Compound & Symmetry & System & Method & ΔEf [eV per atom] & experiment \\
\hline
AlSi2P & R3m & - & r2SCAN+rVV10 & -0.32 & - \\
InN & Pa-3 & - & r²SCAN & 0.14 & InN (P63mc): formation enthalpy -4.2 kcal/mol (298 K) \\
CaWON2 & P21 & - & r²SCAN & -1.58 & - \\
ScHfPd6 intermetallic & Fm-3m & - & r²SCAN & -0.90 & - \\
V2MoTc intermetallic & Fm-3m & - & r²SCAN & -0.30 & - \\
Pb15Ti16SnO48 & P4mm & - & r²SCAN & -2.54 & - \\
actinium tin oxide (Ac2Sn2O7) & Fd-3m & - & r²SCAN & -2.76 & - \\
rubidium lead zinc sulfide (Rb2PbZnS4) & I-42m & - & r²SCAN & -0.90 & - \\
FeAlB2O6 & C2 & - & r2SCAN+U & -2.55 & - \\
TiBaOF4 & Cc & - & r2SCANh & -3.90 & - \\
HfHo2O2N2 & Pbam & - & r²SCAN & -2.81 & - \\
Rb5TaTl2As4 & Pnma & - & r2SCAN+rVV10 & -0.58 & - \\
Li2Cu & Fmmm & - & r²SCAN & -0.02 & - \\
RhO2H & Pnma & without spin polarization & r2SCAN+U & -1.07 & - \\
Cs2Nd2SeO6TeI4 & Pm & - & HSE06 & -1.86 & - \\
InZn2PSe2 & Imm2 & - & r2SCAN+rVV10 & -0.65 & - \\
Cu7Zn2Al intermetallic & Cmmm & - & r²SCAN & -0.13 & - \\
rubidium gold sulfide (RbAuS) & Cmcm & - & r²SCAN & -0.87 & - \\
PbGeTeSe & Pmn21 & - & r2SCAN+rVV10 & -0.32 & - \\
Cu2Li4Te2Se & P-3m1 & - & r2SCAN+D4 & -0.81 & - \\
strontium iron oxide (SrFe2O4) & P21 & - & r2SCAN+U & -2.15 & - \\
FeCoB & P4/mbm & - & r²SCAN & -0.21 & - \\
LiMg2Cu3 intermetallic & P63/mmc & - & r²SCAN & -0.10 & - \\
potassium copper telluride (KCu2Te2) & I4/mmm & - & r²SCAN & -0.50 & - \\
cobalt vanadium oxide (Co2VO4) & P41 & - & r2SCAN+U & -1.81 & - \\
neodymium zirconium oxide (Nd2Zr3O9) & P-1 & - & r²SCAN & -3.73 & - \\
TaNb5InSb & Cmmm & - & r²SCAN & -0.18 & - \\
ordered Mg0.75Hg0.25Se & P-43m & - & r²SCAN & -1.16 & - \\
Ta5Zn2Li6Sb5O30 & P1 & - & r²SCAN & -2.29 & - \\
actinium rhodium carbide (AcRhC2) & P41 & - & r²SCAN & -0.39 & - \\
barium cadmium antimonide (BaCd2Sb2) & P-3m1 & - & r²SCAN & -0.70 & - \\
zirconium tin oxide (ZrSnO4) & Cmmm & - & HSE06 & -2.61 & - \\